Computed values

Formula & Space group & Case & Functional & Remark & Magnetic moment per atom [μB per atom] & experiment \\
\hline
Pt$_6$FeCr & P4/mmm, #123 & under biaxial strain of +1.6% in the (110) plane, other dimensions fixed & r2SCAN & - & 1.0 & - \\
NaPuCO5 & P63/mmc, no. 194 & (11-20) biaxial strain, ε = +1.2% & PBEsol & - & 0.4 & - \\
Al$_4$Cr & I4/m, #87 & - & r2SCAN & doubtful: it relaxed to a cell whose proportions differ from the given one's by over 8% & 0.5 & - \\
GaCo$_3$ & Cmcm, #63 & in the ferromagnetic phase & HSE06 & doubtful: the cell isn't fully relaxed & 1.4 & - \\
Pt$_2$VSSe$_5$ & P3m1, #156 & in the ferromagnetic phase & r2SCAN+rVV10 & - & 0.1 & - \\
Ca2Ti2As2OCl2 & I4/mmm & +1.5% biaxial strain in the (001) plane & r2SCAN & - & 0.2 & - \\
Fe7Sn & I4/mmm & - & AM05 & - & 1.9 & - \\
Co4NiCu5 & P3m1 & - & HSE06 & - & 0.8 & - \\
La3NdTe4Cl4 & Fmm2 & - & B3PW91 & - & 0.2 & - \\
FeB & Pnma, #62 & two-up, two-down spin sequence & r2SCAN & - & 0.0 & FeB (FeB type, Pnma): saturation moment per atom = 0.56 μB (bulk magnetic measurements) \\
V2WMoS8 & Imm2 & - & LDA & - & 0.0 & - \\
CoSr$_2$B$_2$O$_6$ & C2/m, #12 & biaxial ε$_∥$ = +3%, (001) plane & r2SCAN & - & 0.3 & - \\
IrRuMoO$_6$ & P$\bar{3}$m1, #164 & P$\bar{3}$m1 ordering, 33% unlike pairs & LDA & not the ground state & 0.2 & - \\
VTiNb$_2$O$_8$ & Cmmm, #65 & - & PBEsol & - & 0.2 & - \\
MnCo3Pt2Ni2 & P-4m2 & at 4 GPa & HISS & - & 1.5 & - \\
NiCo & Pmma, #51 & at 20 GPa & HSE06 & - & 1.3 & NiCo (Fm-3m) at ambient pressure: saturation moment per atom = 1.2 μB (extrapolated to 0 K and infinite field, magnetic induction) \\